Computed values

(010) WLuO₄ surface [P2/c], 5.5 Å thin film; HSE06; E_vac − E_F: 3.58 eV
(0001) manganese(II) nitride surface [R3̄c], 9.1 Å thin film; PBEsol+SOC (remark: doubtful: the result may owe much to the strain of another method's geometry); E_vac − E_F: 5.14 eV
CrRu5Al4 [P4/mmm], (101) surface, 11.6 Å film; r2SCAN (remark: doubtful); E_vac − E_F: 3.98 eV
(001) AlW₄Se₈ surface [F4̄3m], 10.1 Å thin film; HSE06; E_vac − E_F: 4.69 eV
ScPd [Cmcm], (110) surface, 9.4 Å film; LDA; E_vac − E_F: 3.03 eV
(110) InAgAu surface [I4mm], 9.0 Å thin film; PBEsol; E_vac − E_F: 4.37 eV
MoTa₄, film, in (001) orientation,, parent-cubic {100} orientation, thickness of about 8 Å, with replacement of the outermost tantalum by zirconium; LDA; E_vac − E_F: 3.78 eV
Au₄YLa, film, in (101) orientation,, ≈10-Å-thick layer; PBEsol; E_vac − E_F: 4.34 eV
(112̄0) SnSc₂N surface [P6₃/mmc], 4.9 Å thin film; HSE06; E_vac − E_F: 2.88 eV
(110) InAuSb surface [F4̄3m], 4.7 Å thin film; LDA; E_vac − E_F: 4.70 eV
(311) Ti₃Sb surface [Pm3̄m], 12.4 Å thin film; r2SCAN; E_vac − E_F: 3.72 eV
Sc2ZrO [P63/mmc], (11-20) surface, 6.3 Å film; r2SCAN; E_vac − E_F: 3.22 eV
(110) CuY₂O₄ surface [Cmce], 4.9 Å thin film; PBEsol; E_vac − E_F: 3.80 eV
Ag₄PdMg₅, film, in (101) orientation,, parent-cubic {510} orientation, thickness of about 13 Å, with replacement of the outermost silver by gold; r2SCAN; E_vac − E_F: 3.80 eV
Co3Ni [R-3m], (11-20) surface, 7.3 Å film; HSE03; E_vac − E_F: 4.29 eV
(010) IrPTe surface [Pmn2₁], 4.9 Å thin film; sX-LDA (remark: doubtful); E_vac − E_F: 5.08 eV
Cu7In6 [R-3m], (10-11) surface, 4.4 Å film; r2SCAN+D3(BJ)-ATM; E_vac − E_F: 4.25 eV
OsAl [Pm-3m], (110) surface, 8.5 Å film; r2SCAN; E_vac − E_F: 4.89 eV
(100) BiIn₂Ti₅ surface [I4/mmm], 6.3 Å thin film; HSE06; E_vac − E_F: 4.15 eV
(100) CoFeCaC₂ surface [I4̄m2], 5.1 Å thin film; PBEsol; E_vac − E_F: 4.23 eV
(110) VTiC surface [I4₁md], 4.3 Å thin film; PBEsol; E_vac − E_F: 4.09 eV
(001) Sn₆Au₃Pd surface [P2₁/c], 19.2 Å thin film; PBEsol (remark: doubtful: the cells may differ in a second way, such as a distortion that only some of them made, so their differences needn't come from the stated change); E_vac − E_F: 4.17 eV
(100) SnZn₅Ca₆ surface [Immm], 7.7 Å thin film; PBEsol; E_vac − E_F: 3.23 eV
(101̄0) AlCuZr surface [P6̄2m], 5.7 Å thin film; r2SCAN+D3(BJ)-ATM; E_vac − E_F: 3.51 eV
(311) simple cubic polonium surface, 11.9 Å thin film; HSE12s; E_vac − E_F: 4.79 eV
(110) CuY₃ surface [P4/mmm], 12.2 Å thin film; r2SCAN+SOC; E_vac − E_F: 2.91 eV
(001) SrSi2-type barium disilicide surface, 11.7 Å thin film; PBEsol; E_vac − E_F: 3.29 eV
(110) GaTi₂Ge₃ surface [Amm2], 7.7 Å thin film; r2SCAN+SOC; E_vac − E_F: 4.34 eV
Sc2Co2Zn [Immm], (100) surface, 7.9 Å film; rev-vdW-DF2; E_vac − E_F: 4.09 eV
(110) GaZnMg₄ surface [P4/mmm], 11.5 Å thin film; HSE06; E_vac − E_F: 3.87 eV
(001) Au₂Y surface [I4/mmm], 8.9 Å thin film; r2SCAN+SOC; E_vac − E_F: 4.73 eV
(110) MoW₄Nb surface [Amm2], 7.8 Å thin film; r2SCAN+SOC; E_vac − E_F: 4.25 eV